Calculated properties

According to r²SCAN, palladium silver iodide (Pd11Ag24I) (Cm, monoclinic) has a shear modulus of 34 GPa and a Young's modulus of 92 GPa.
According to r²SCAN+rVV10, Sr4ThO4N (I4/mmm, tetragonal) has a shear modulus of 66 GPa and a Young's modulus of 166 GPa.
At the r²SCAN level, Ti5CN3 (R3m, rhombohedral) shows a shear modulus of 138 GPa and a Young's modulus of 344 GPa.
According to GGA-PBEsol, Sr7Sn10As12 (P2/m) has a shear modulus of 30 GPa and a Young's modulus of 75 GPa.
At the r²SCAN+rVV10 level, Zn2TeSe (R3m, rhombohedral) shows a shear modulus of 27 GPa and a Young's modulus of 70 GPa.
According to r²SCAN+U, ZnFe2(SeO4)4 (P-1) has a shear modulus of 19 GPa and a Young's modulus of 48 GPa.
According to r²SCAN, intermetallic Ir5Sn7 (I4mm, tetragonal) has a shear modulus of 68 GPa and a Young's modulus of 179 GPa.
At the r²SCAN+rVV10 level, NaBi15O8F32 (P1, triclinic) shows a shear modulus of 30 GPa and a Young's modulus of 77 GPa.